Computed values

Cu1 In1 S1 Se1 in Pmm2
functional: MACE-MPA-0 (machine-learned potential)
volume: 23.6 Å³ per atom

As2 In3 Sb1 in P3m1
functional: AM05
volume: 30.5 Å³ per atom

Cl1 N1 Rb4 in C2/m, -3.6% biaxial strain parallel to (001)
functional: DFT-PBEsol
energy relative to the unstrained cell: 3.954 meV/atom
mean in-plane stress, positive in tension: -0.389 GPa

ordered Mg₀.₅Zn₀.₅O in P4/mmm
functional: DFT-PBE
lowest optical phonon at the zone centre (negative if imaginary): 181.2 cm⁻¹

SnMoS3Se in P3m1
functional: PBE+D3(BJ)
volume: 20.1 Å³ per atom

S3 Se3 Sn2 V1 in P3m1, uniaxially strained by -2.4% along [1-100]
functional: DFT (LDA)
density of states within about 0.2 eV of the Fermi level: 0.252 states/eV per atom
spin polarisation near the Fermi level: 63.67 %
largest spin moment on one atom: 1.089 μB

Ba1 O6 Sr1 Zr2 in Fm-3m
functional: GLLB-SC
remark: doubtful
hole mass (harmonic mean over directions): 1.505 m_e

ordered ZrS₁.₅Se₀.₅, 2D form
functional: DFT-PBEsol
ionization energy: 6.01 eV